Calculated properties

Within optB88-vdW//rev-vdW-DF2, the reaction CH3CHCHC* → CH3CCHC* + H* on Al/Ru-terminated RuAl(110) (remark: the same calculation in rev-vdW-DF2 missed its lab check) is found to have an activation barrier from the adsorbed reactant of 0.73 eV.
Within RPBE//rev-vdW-DF2, the reaction CH2N* → HCN* + H* on Al-terminated D023-ZrAl3(110) is found to have an activation barrier from the adsorbed reactant of 1.38 eV.
Within r2SCAN+rVV10//rev-vdW-DF2, O loss from adsorbed HCOOH to give CHOH* and O* on Ru(0001) after preadsorption of 1.3 C5H5 per nm² (1.59 nm² cell) (remark: the same calculation in rev-vdW-DF2 missed its lab check on clean surfaces' barriers) is found to have an activation barrier from the adsorbed reactant of 0.82 eV.
Within rev-vdW-DF2, MoO₂F₂(a) → MoOF₂(a) + O(a) on the Mo(110) surface with a preadsorbed oxygen density of 10.7 atoms/nm² (1.12 nm² cell) (remark: this method missed its lab check on clean surfaces' barriers; the layer rearranges into a higher form than its reference, and a lower one may exist; the layer has a lower arrangement that the search missed; the barrier may be far too high, as the path may not begin at the reactant's lowest pose) is found to have an activation barrier from the adsorbed reactant of 0.95 eV.
the reaction Al(acac)Cl* → AlCl* + acac* on Al/Cu-terminated θ-CuAl2(101) (acac: acetylacetonate) was studied in optB88-vdW//rev-vdW-DF2 (remark: the same calculation in rev-vdW-DF2 missed its lab check; DFT didn't follow the whole path), where its activation barrier from the adsorbed reactant equals 1.27 eV.
Rh(acac)(CO)₂(ads) → Rh(CO)₂(ads) + acac(ads) on Rh(111) at a precoverage of 11.4 Al nm⁻² (1.57 nm² cell, acac: acetylacetonate) was studied in rev-vdW-DF2 (remark: this method missed its lab check on clean surfaces' barriers; the surface itself rearranges; a bond is so stretched that an adsorbate may be little more than its pieces; it may split as it lands; the layer has a lower arrangement that the search missed; the barrier may be far too high, as the path may not begin at the reactant's lowest pose; the layer rearranges into a higher form than its reference, and a lower one may exist; the search may have missed a lower arrangement of the layer), where its activation barrier from the adsorbed reactant equals 0.47 eV.
the breakup of surface-bound SiOCH(CH₃)₂ into surface-bound CH₃CH(CH₃)O and Si fragments on (0001)-oriented, Si/Ti-terminated Ti₅Si₃ was studied in RPBE//rev-vdW-DF2 (remark: the program warned about an electronic state), where its activation barrier from the adsorbed reactant equals 0.25 eV.
Within RPBE//rev-vdW-DF2, the reaction SiHBr* → SiH* + Br* on Si-terminated HfSi(210) (axes b < c < a) is found to have an activation barrier from the adsorbed reactant of 0.04 eV.
Al(N(CH₃)₂)Cl₂(ad) dissociation to AlCl₂(ad) + N(CH₃)₂(ad) over NiAl(100) (Al termination) was studied in r2SCAN+rVV10//rev-vdW-DF2 (remark: the same calculation in rev-vdW-DF2 missed its lab check), where its activation barrier from the adsorbed reactant equals 1.02 eV and its energy of the transition state relative to the gas-phase reactant equals -2.27 eV.
Within r2SCAN+rVV10//rev-vdW-DF2, the reaction Si2H6* → SiH3SiH2* + H* on Si-terminated NbSi2(10-12) precovered with 7.8 CH3 per nm² (1.53 nm² cell) (remark: the same calculation in rev-vdW-DF2 missed its lab check on clean surfaces' barriers; the surface itself rearranges; an adsorbed state may be short-lived; it may split as it lands; the layer rearranges into a higher form than its reference, and a lower one may exist; may include a further rebuilding of the surface; only an estimate, as no saddle converged) is found to have an activation barrier from the adsorbed reactant of 0.07 eV.
the reaction Ir(EtCp)(chd)* → Ir(cyclo[CH2CHCHCHCHCH])(EtCp)* + H* on Ir(211) precovered with 1.6 (EtCp) per nm² (1.82 nm² cell, chd: 1,3-cyclohexadiene) was studied in optB88-vdW//rev-vdW-DF2 (remark: the same calculation in rev-vdW-DF2 missed its lab check on clean surfaces' barriers; an adsorbate's ring lies on the surface, and has nearly left its metal), where its activation barrier from the adsorbed reactant equals 0.47 eV.
Within rev-vdW-DF2, the elementary step cyclo[CH(SiI)CHCHCHCH]* → cyclo[CH(Si)CHCHCHCH]* + I* on C54-type TiSi₂(131) with mixed Si/Ti termination (lattice setting a < b < c) (remark: this method missed its lab check) is found to have an activation barrier from the adsorbed reactant of 0.33 eV.
Within r2SCAN+rVV10//rev-vdW-DF2, the reaction Ni(acac)* → Ni(CH3C(O)CHC(CH2)O)* + H* on Si-terminated NiSi2(111) (acac: acetylacetonate) (remark: the same calculation in rev-vdW-DF2 missed its lab check; the barrier may be too low, as DFT didn't follow the whole path) is found to have an activation barrier from the adsorbed reactant of 0.67 eV.
Si₂Cl₆* → SiCl₂SiCl₃* + Cl* on I-precovered, Si-terminated Mo₃Si(110) (5.2 I/nm²) (1.35 nm² cell) was studied in RPBE//rev-vdW-DF2 (remark: a lower path may have been missed; only an estimate, as no saddle converged; the reactant is unbound in this method, so this means little), where its activation barrier from the adsorbed reactant equals 1.79 eV.
CH₃CH₂CCHCCHCH* → CH₃CHCCHCCHCH* + H* on Co/Si-terminated CoSi₂(110) was studied in optB88-vdW//rev-vdW-DF2 (remark: the same calculation in rev-vdW-DF2 missed its lab check), where its activation barrier from the adsorbed reactant equals 0.55 eV.
the reaction Al(CH3)(Cp)* → Al(CH3)* + (Cp)* on Al/Cu-terminated η2-CuAl(001) (axes b < c < a) was studied in rev-vdW-DF2 (remark: this method missed its lab check; the saddle has no imaginary mode on a rigid slab), where its activation barrier from the adsorbed reactant equals 0.08 eV.